Calculated properties

Crystal & System & Functional & Remark & H–F separation at the saddle point for the bond that forms [Å] & Mo–H separation at the saddle point for the bond that forms [Å] & H-H distance at the transition state, for a bond that the reaction breaks [Å] & d_TS(Mo–F) of the bond cleaved in the reaction [Å] & Lower bound on the imaginary frequency along the reaction coordinate at the transition state [cm^-1] & Zero-point energy correction to the transition-state energy relative to the separated reactants [eV] \\
\hline
Cu2O(100) with 5.6 bridging OH per nm² (a model of copper's native oxide), carrying the product of O-H* + MoF6 → O-MoF5* + HF & reaction MoF5* + H2 → MoHF4* + HF, 1.43 nm² surface unit cell & r2SCAN+rVV10 & the precursor's own reaction is doubtful; the saddle covers only part of the step & 2.01 & 2.56 & 0.76 & 3.59 & 139 & 0.10 \\